Calculated properties

La2GeSiO7 (space group Cm) | SevenNet-0 (machine-learned potential) | shear modulus (Hill average) 34.67 GPa | Young's modulus (Hill average) 93.78 GPa | Poisson's ratio (Hill average) 0.352 | longitudinal speed of sound in a polycrystal 5.663 km/s | transverse speed of sound in a polycrystal 2.704 km/s | elastic Debye temperature 362.2 K
Cd3ZnTe4 (space group P-43m) | PBEsol | shear modulus (Hill average) 15.91 GPa | Young's modulus (Hill average) 42.62 GPa | elastic constant C11 57.41 GPa | elastic constant C12 37.65 GPa | elastic constant C44 21.90 GPa
Cd2SSe (space group P-4m2) | CHGNet 0.3.0 (machine-learned potential) | shear modulus (Hill average) 7.72 GPa | Young's modulus (Hill average) 21.98 GPa | elastic constant C11 54.93 GPa | elastic constant C12 41.14 GPa | elastic constant C13 47.12 GPa | elastic constant C33 54.58 GPa
Cu2CdGeO4 (space group P-3m1) | MACE-MPA-0 (machine-learned potential) | shear modulus (Hill average) 26.77 GPa | Young's modulus (Hill average) 73.68 GPa | elastic constant C11 116.8 GPa | elastic constant C12 62.22 GPa | elastic constant C13 86.32 GPa | elastic constant C33 278.0 GPa
Co3IrSi4 (space group R3) | GFN1-xTB (tight binding) | shear modulus (Hill average) 61.68 GPa | Young's modulus (Hill average) 165.1 GPa | elastic constant C11 257.6 GPa | elastic constant C12 135.8 GPa | elastic constant C13 130.0 GPa | elastic constant C33 230.8 GPa
ZrTi3Si4 (space group Pmmm) | PET-MAD-S 1.6 (machine-learned potential) | shear modulus (Hill average) 51.40 GPa | Young's modulus (Hill average) 135.3 GPa | Poisson's ratio (Hill average) 0.317 | longitudinal speed of sound in a polycrystal 6.407 km/s | transverse speed of sound in a polycrystal 3.319 km/s | elastic Debye temperature 444.2 K
In2GaP2As (space group P3m1) | r2SCAN | shear modulus (Hill average) 36.69 GPa | Young's modulus (Hill average) 93.45 GPa | elastic constant C11 122.1 GPa | elastic constant C12 42.53 GPa | elastic constant C13 37.16 GPa
wurtzite cadmium sulphide | PBE | shear modulus (Hill average) 17.08 GPa | Young's modulus (Hill average) 46.31 GPa | elastic constant C11 77.66 GPa | elastic constant C12 44.55 GPa | elastic constant C13 37.84 GPa [experiment: shear modulus = 15 GPa, Young's modulus = 42 GPa (hexagonal, polycrystal, 293 K), C11 = 83.1 GPa (single crystal, 298 K), C12 = 53.34 GPa, C13 = 47.5 GPa (hexagonal, single crystal, 298 K)]
WSeO6 (space group P4/mmm) | MACE-MPA-0 (machine-learned potential) | shear modulus (Hill average) 94.83 GPa | Young's modulus (Hill average) 228.3 GPa | elastic constant C11 428.2 GPa | elastic constant C12 22.19 GPa | elastic constant C13 -17.42 GPa | elastic constant C33 339.2 GPa
C15 SrAl2 | SevenNet-l3i5 (machine-learned potential) | shear modulus (Hill average) 21.73 GPa | Young's modulus (Hill average) 56.74 GPa | elastic constant C11 80.99 GPa | elastic constant C12 32.43 GPa | elastic constant C44 20.18 GPa | Poisson's ratio (Hill average) 0.305
Ag2CuSn (space group P3m1) | PET-OMat-S (machine-learned potential) | shear modulus (Hill average) 9.59 GPa | Young's modulus (Hill average) 27.59 GPa | elastic constant C11 84.14 GPa | elastic constant C12 74.31 GPa | elastic constant C13 61.07 GPa | elastic constant C33 122.5 GPa
ScGa2AlO6 (space group R3) | MACE-MPA-0+D3(BJ) (machine-learned potential) | shear modulus (Hill average) 89.88 GPa | Young's modulus (Hill average) 233.6 GPa | elastic constant C11 363.9 GPa | elastic constant C12 168.2 GPa | elastic constant C13 111.8 GPa | elastic constant C33 270.1 GPa
CuSnO2 (space group P4/nmm) | MACE-MPA-0 (machine-learned potential) | shear modulus (Hill average) 20.44 GPa | Young's modulus (Hill average) 54.84 GPa | elastic constant C11 136.0 GPa | elastic constant C12 85.51 GPa | elastic constant C13 37.18 GPa | elastic constant C33 45.25 GPa
manganese(II) selenide (space group I-4m2) | MACE-MPA-0+D3(BJ) (machine-learned potential) (remark: doubtful) | shear modulus (Hill average) 9.50 GPa | Young's modulus (Hill average) 26.28 GPa | Poisson's ratio (Hill average) 0.383 | longitudinal speed of sound in a polycrystal 3.380 km/s | transverse speed of sound in a polycrystal 1.470 km/s | elastic Debye temperature 168.4 K [experiment: MnSe (cubic, Fm-3m): Debye temperature = 360 K]
GaPNSb (space group P3m1) | SevenNet-0 (machine-learned potential) (remark: doubtful: it relaxed to a cell whose proportions differ from the given one's by over 8%) | shear modulus (Hill average) 11.05 GPa | Young's modulus (Hill average) 30.48 GPa | elastic constant C11 87.74 GPa | elastic constant C12 72.47 GPa | elastic constant C13 8.09 GPa | elastic constant C33 60.45 GPa
Sn2SSe (space group R-3m), lattice fixed to that of Pb2SSe | PBE | shear modulus (Hill average) 25.36 GPa | Young's modulus (Hill average) 61.64 GPa | elastic constant C11 67.85 GPa | elastic constant C12 17.85 GPa | elastic constant C13 22.83 GPa | elastic constant C33 62.07 GPa
TaNb3C4 (space group Cmmm) | PET-MAD-S 1.6 (machine-learned potential) | shear modulus (Hill average) 120.6 GPa | Young's modulus (Hill average) 306.0 GPa
Pb6SeTe5 (space group P2/m) | GFN1-xTB (tight binding) | shear modulus (Hill average) 48.90 GPa | Young's modulus (Hill average) 125.5 GPa | Poisson's ratio (Hill average) 0.283 | longitudinal speed of sound in a polycrystal 4.182 km/s | transverse speed of sound in a polycrystal 2.301 km/s | elastic Debye temperature 247.5 K
D023 hafnium trialuminide | PET-OMat-S (machine-learned potential) | shear modulus (Hill average) 69.56 GPa | Young's modulus (Hill average) 170.6 GPa | elastic constant C11 187.1 GPa | elastic constant C12 69.79 GPa | elastic constant C13 61.85 GPa | elastic constant C33 175.2 GPa
Ru2PtNiSi4 (space group Pm) | SevenNet-0 (machine-learned potential) | shear modulus (Hill average) 53.29 GPa | Young's modulus (Hill average) 144.0 GPa | Poisson's ratio (Hill average) 0.351 | longitudinal speed of sound in a polycrystal 5.203 km/s | transverse speed of sound in a polycrystal 2.495 km/s | elastic Debye temperature 348.4 K
Na2ZnTe2 (space group P21/c) | SevenNet-l3i5 (machine-learned potential) | shear modulus (Hill average) 7.45 GPa | Young's modulus (Hill average) 19.83 GPa | Poisson's ratio (Hill average) 0.332 | longitudinal speed of sound in a polycrystal 2.728 km/s | transverse speed of sound in a polycrystal 1.370 km/s | elastic Debye temperature 146.1 K
rock-salt tin(II) telluride | LDA | shear modulus (Hill average) 33.71 GPa | Young's modulus (Hill average) 82.30 GPa | elastic constant C11 142.9 GPa | elastic constant C12 2.21 GPa | elastic constant C44 19.58 GPa | Poisson's ratio (Hill average) 0.221 [experiment: shear modulus = 19.7 GPa (ultrasonic pulse echo), Young's modulus = 51.2 GPa (ultrasonic pulse echo), C11 = 112.5 GPa (298 K), C12 = 7.5 GPa (298 K), C44 = 9.7 GPa (rock salt, 293 K), Poisson's ratio = 0.3 (ultrasonic pulse echo)]
In4Sb3P (space group P-43m) | PET-OMat-S (machine-learned potential) | shear modulus (Hill average) 20.50 GPa | Young's modulus (Hill average) 52.82 GPa | elastic constant C11 59.49 GPa | elastic constant C12 32.68 GPa | elastic constant C44 27.25 GPa
Mo4FeSe8 (space group F-43m) | MACE-MPA-0 (machine-learned potential) | shear modulus (Hill average) 38.77 GPa | Young's modulus (Hill average) 100.9 GPa | elastic constant C11 138.0 GPa | elastic constant C12 57.72 GPa | elastic constant C44 37.87 GPa | Poisson's ratio (Hill average) 0.301
GaY3N4 (space group P-43m) | PET-OMAD-S (machine-learned potential) | shear modulus (Hill average) 29.13 GPa | Young's modulus (Hill average) 81.05 GPa | elastic constant C11 151.2 GPa | elastic constant C12 111.1 GPa | elastic constant C44 37.45 GPa
AlWCo4 (space group F-43m) | PET-OMat-S (machine-learned potential) | shear modulus (Hill average) 96.58 GPa | Young's modulus (Hill average) 253.1 GPa | elastic constant C11 324.4 GPa | elastic constant C12 171.7 GPa | elastic constant C44 113.0 GPa | Poisson's ratio (Hill average) 0.310
Ge3STe2 (space group P-3m1) | PET-OMAD-S (machine-learned potential) | shear modulus (Hill average) 30.13 GPa | Young's modulus (Hill average) 76.89 GPa | elastic constant C11 95.29 GPa | elastic constant C12 31.50 GPa | elastic constant C13 46.38 GPa | elastic constant C33 75.62 GPa
In5Ga2PAs6 (space group R3m) | SevenNet-0 (machine-learned potential) | shear modulus (Hill average) 20.98 GPa | Young's modulus (Hill average) 54.92 GPa | elastic constant C11 80.76 GPa | elastic constant C12 35.06 GPa | elastic constant C13 30.72 GPa | elastic constant C33 76.38 GPa
Zr2MoCN2 (space group P3m1) | PET-MAD-S 1.6 (machine-learned potential) | shear modulus (Hill average) 121.1 GPa | Young's modulus (Hill average) 312.0 GPa | elastic constant C11 409.7 GPa | elastic constant C12 175.9 GPa | elastic constant C13 161.4 GPa | elastic constant C33 392.1 GPa
MgCdZnSe3 (space group P3m1) | MACE-MPA-0+D3(BJ) (machine-learned potential) | shear modulus (Hill average) 16.13 GPa | Young's modulus (Hill average) 43.80 GPa | elastic constant C11 78.41 GPa | elastic constant C12 39.80 GPa | elastic constant C13 33.80 GPa | elastic constant C33 89.09 GPa
SiGe (space group P3m1) | GFN1-xTB (tight binding) | shear modulus (Hill average) 39.98 GPa | Young's modulus (Hill average) 102.5 GPa | elastic constant C11 137.5 GPa | elastic constant C12 52.60 GPa | elastic constant C13 45.39 GPa | elastic constant C33 144.1 GPa
Sc2YN3 (space group P-3m1) | MACE-MPA-0 (machine-learned potential) | shear modulus (Hill average) 145.7 GPa | Young's modulus (Hill average) 346.8 GPa | elastic constant C11 379.6 GPa | elastic constant C12 90.79 GPa | elastic constant C13 86.87 GPa | elastic constant C33 392.3 GPa